Relaxed structures from a DFT study of the aqueous cleavage of the Si-Si bond of Si(SiH3)(OH)2-SiH3 (a cluster model of silicon) by HF2⁻; 2 further explicit waters

They can include metastable forms and fragments. Learned potentials proposed many of the starting structures.

The reactants' complex (2 F, 13 H, 4 O and 3 Si atoms, charge -1, singlet), relaxed in B3LYP-D4 in a continuum of water:
22
pbc="F F F"
O 0.978 1.532 -0.363
Si -0.11 0.613 -1.202
O 0.582 -0.724 -1.89
Si -0.859 1.941 -2.991
Si -1.854 -0.063 0.24
F 1.336 0.855 2.096
F -0.299 1.694 3.551
O 1.604 -1.759 2.132
O 0.919 -2.823 -0.265
H 1.15 1.289 0.591
H 0.717 -1.522 -1.306
H -1.847 1.198 -3.82
H 0.272 2.346 -3.871
H -1.519 3.176 -2.488
H -1.365 -0.941 1.337
H -2.887 -0.82 -0.521
H -2.521 1.116 0.856
H 0.41 1.33 2.919
H 1.528 -0.769 2.129
H 2.526 -1.943 2.367
H 0.074 -3.277 -0.124
H 1.163 -2.45 0.624

The products' complex (2 F, 13 H, 4 O and 3 Si atoms, charge -1, singlet), relaxed in B3LYP-D4 in a continuum of water:
22
pbc="F F F"
O -1.069 1.024 0.944
Si 0.36 1.777 0.737
O 1.648 0.814 0.935
Si 0.444 2.905 -1.309
Si -1.447 -0.914 -1.757
F 1.466 -1.45 1.974
F 0.446 2.94 1.888
O 1.706 -3.14 -0.02
O -1.084 -1.272 2.278
H -1.127 0.162 1.454
H 1.586 -0.109 1.37
H 1.587 3.855 -1.315
H 0.624 1.942 -2.425
H -0.809 3.671 -1.537
H -1.597 -1.753 -2.975
H -2.229 -1.521 -0.655
H -0.013 -0.856 -1.388
H 1.452 -2.636 -0.808
H -1.508 -1.952 1.732
H -1.951 0.449 -2.049
H 1.617 -2.493 0.728
H -0.101 -1.443 2.197

An intermediate (2 F, 13 H, 4 O and 3 Si atoms, charge -1, singlet), relaxed in B3LYP-D4 in a continuum of water:
22
pbc="F F F"
O -0.75 -0.471 -1.364
Si 0.65 0.236 -0.682
O 0.426 -0.706 0.838
Si 0.445 2.36 0.325
Si 2.753 -0.734 -1.118
F 0.894 1.138 -2.235
F 0.42 -3.094 0.789
O -1.833 -0.076 2.313
O -3.128 -0.526 -0.047
H -0.906 -0.162 -2.269
H -0.337 -0.437 1.404
H -0.642 3.157 -0.318
H 0.163 2.359 1.791
H 1.7 3.148 0.142
H 3.235 -1.732 -0.119
H 2.76 -1.419 -2.445
H 3.804 0.324 -1.196
H 0.424 -2.049 0.805
H -1.898 0.868 2.524
H -2.413 -0.206 1.522
H -3.488 -1.424 -0.103
H -2.279 -0.554 -0.559

An intermediate (2 F, 13 H, 4 O and 3 Si atoms, charge -1, singlet), relaxed in B3LYP-D4 in a continuum of water:
22
pbc="F F F"
O -0.72 -0.702 0.551
Si -1.352 0.804 0.678
O -0.528 1.91 -0.181
Si -1.613 1.552 2.876
Si 2.465 -0.847 0.722
F -2.839 0.643 0.027
F -0.246 -0.864 -3.434
O -1.269 -2.137 -1.658
O 1.136 1.106 -2.087
H 0.32 -0.797 0.67
H 0.078 1.619 -0.927
H -2.211 2.912 2.906
H -2.491 0.624 3.636
H -0.281 1.597 3.533
H 3.318 -2.107 0.68
H 3.082 -0.167 -0.506
H 3.264 -0.085 1.771
H -0.674 -1.423 -2.688
H -0.865 -3.015 -1.569
H -1.076 -1.659 -0.805
H 0.681 0.412 -2.611
H 1.819 0.625 -1.582
